DFT results

| Formula | Symmetry | Theory | Powder-averaged static d [pm/V] | Largest static d for like polarisations [pm/V] |
|---|---|---|---|---|
| HBO2 | R3 | r2SCAN, static, by perturbation theory | 1.10 | 1.54 |
| BiPbAgF8 | I-4 | r2SCAN, static, by perturbation theory | 44.62 | 60.97 |
| Cs2Se3 | Imm2 | r2SCAN, static, by perturbation theory | 42.49 | 99.50 |
| TlNaHPO3 | C2 | r2SCAN, static, by perturbation theory | 1.77 | 3.45 |
| Sr2SiP4 | I-42d | r2SCAN, static, by perturbation theory | 9.16 | 12.52 |
| Ca2La2O7B2F2 | P-62m | r2SCAN, static, by perturbation theory | 2.23 | 3.23 |
| wurtzite-derived WZn3N4 | - | r2SCAN, static, by perturbation theory | 11.50 | 18.02 |
| ordered Mg0.5Zn0.5Te | P-4m2 | r2SCAN, static, by perturbation theory | 20.96 | 28.63 |
| AuSiP | R3m | r2SCAN, static, by perturbation theory | 22.66 | 51.06 |
| SbTeO3Br | P3m1 | r2SCAN, static, by perturbation theory | 9.99 | 14.50 |
| NbTlTeO5 | Cc | r2SCAN, static, by perturbation theory | 7.38 | 9.90 |
| AlHgLaSe4 | Ama2 | r2SCAN, static, by perturbation theory | 14.59 | 18.04 |
| Nb2TlKO6 | R3m | r2SCAN, static, by perturbation theory | 17.43 | 22.77 |
| K2TiMoO6 | R3m | r2SCAN, static, by perturbation theory | 24.21 | 32.14 |
| Li5VSi2O9 | P1 | r2SCAN, static, by perturbation theory | 0.91 | 1.48 |
| RbBH4 | F-43m | r2SCAN, static, by perturbation theory | 0.55 | 0.75 |